Computed values

O vacancy occupied by two H in amorphous In-Ga-Zn oxide with In:Ga:Zn = 3:1:2, per-site values, averaged
functional: HISS + transition-state theory with r2SCAN prefactors
remark: a learned potential made the glass; not checked against measurements
log10(k/s⁻¹) of the lowest-barrier metal-to-metal H hop at 100 °C, q = 0: 4.1
log10(k/s⁻¹) of the lowest-barrier metal-to-metal H hop at 250 °C, q = 0: 6.5
log10(k/s⁻¹) of the lowest-barrier metal-to-metal H hop at 400 °C, q = 0: 7.8

H interstitial in amorphous In-Si-O (In:Si = 14:1), per-site values, averaged
functional: DD-PBE0 + transition-state theory with r2SCAN prefactors
remark: a learned potential made the glass; not checked against measurements
base-10 logarithm of the transition-state-theory rate (per second) of the lowest-barrier proton migration step to another O, q = +1, 100 °C: 5.8
base-10 logarithm of the transition-state-theory rate (per second) of the lowest-barrier proton migration step to another O, q = +1, 250 °C: 7.8
base-10 logarithm of the transition-state-theory rate (per second) of the lowest-barrier proton migration step to another O, q = +1, 400 °C: 9.0

V_O in a-Al-Sn-Zn-O (Al:Sn:Zn = 1:2:4), per-site values, averaged
functional: HISS + transition-state theory with r2SCAN prefactors
remark: a learned potential made the glass; not checked against measurements; in r2SCAN it would probably ionise first at most sites; a larger cell would probably lower r2SCAN's barrier at some sites
base-10 logarithm of the transition-state-theory rate (per second) for the lowest-barrier vacancy hop, q = 0, 100 °C: -10.6
base-10 logarithm of the transition-state-theory rate (per second) for the lowest-barrier vacancy hop, q = 0, 250 °C: -3.7
base-10 logarithm of the transition-state-theory rate (per second) for the lowest-barrier vacancy hop, q = 0, 400 °C: 0.2

F on O's site in amorphous InGaZnO4 (cooled at 270 K/ps), mean over sites
functional: HSE06 (relaxed in HSE06) + transition-state theory with r2SCAN prefactors
remark: a learned potential made the glass; not checked against measurements; a lower hop is often missed; one hop doesn't show how mobile it is; leaves out hops that are too fast for the theory, which lowers the mean
log₁₀ of the minimum-barrier F site-to-site hop rate (per s), charge +1, at 100 °C: -5.6
log₁₀ of the minimum-barrier F site-to-site hop rate (per s), charge +1, at 250 °C: -0.2
log₁₀ of the minimum-barrier F site-to-site hop rate (per s), charge +1, at 400 °C: 2.8

interstitial H in amorphous In-Ga-Zn oxide (In:Ga:Zn = 2:2:1), mean over sites
functional: HSE06 (relaxed in HSE06) + transition-state theory with r2SCAN prefactors
remark: a learned potential made the glass; not checked against measurements; leaves out hops that are too fast for the theory, which lowers the mean
base-10 logarithm of the transition-state-theory rate (per second) of the lowest-barrier proton migration step to another O, q = +1, 250 °C: 7.2
base-10 logarithm of the transition-state-theory rate (per second) of the lowest-barrier proton migration step to another O, q = +1, 400 °C: 8.5

H interstitial in amorphous In-Nb-O (In:Nb = 5:1), per-site values, averaged
functional: DD-PBE0 + transition-state theory with r2SCAN prefactors
remark: a learned potential made the glass; not checked against measurements; only 4 of 12 sites gave a value; in r2SCAN it would probably ionise first at some sites
order of magnitude (log10) of the per-second rate of the lowest-barrier hop from H on metal to hydroxyl at 100 °C, charge -1: 1.4
order of magnitude (log10) of the per-second rate of the lowest-barrier hop from H on metal to hydroxyl at 250 °C, charge -1: 4.8
order of magnitude (log10) of the per-second rate of the lowest-barrier hop from H on metal to hydroxyl at 400 °C, charge -1: 6.7

oxygen vacancy in amorphous In–Ga–O (In:Ga = 2:1), per-site values, averaged
functional: HSE06 + transition-state theory with r2SCAN prefactors
remark: a learned potential made the glass; not checked against measurements; leaves out hops that are too fast for the theory, which lowers the mean
base-10 logarithm of the transition-state-theory rate (per second) for the lowest-barrier vacancy hop, q = +2, 100 °C: 5.1